Computed values

Formula & System & Theory & Remark & Result \\
\hline
otherwise H-covered Si(001)-2×1 & band of the twist of SiH2 bonded to Cl and Sn (one mode per cell) at the reacting site after the step SiH2Cl2(g) → SiH2Cl* + Cl* (at the two atoms of one dimer (bare Si and bare Sn)), 2.4 nm² cell & rev-vdW-DF2 & not checked against measurements; the product may have lower forms & I$_{IR}$ per cell (E ⊥ surface) 0.4 km/mol \\
OH-terminated α-cristobalite SiO$_2$(101) with 4.9 single Si-OH groups per nm² & band of the Si-O stretch of O bonded to Hf and Si (mixed with the Hf-O stretch of O bonded to Hf and Si; one mode per cell) at the reacting site before the step O-HfBr3* + NH3 → O-HfBr2(NH2)* + HBr (earlier: HfBr4 binds at O-H and loses Br as HBr), cell covering 1.6 square nanometres & PBEsol & not checked against measurements; rough, from few k-points & sum of the two in-plane components of the infrared intensity per cell 210 km/mol \\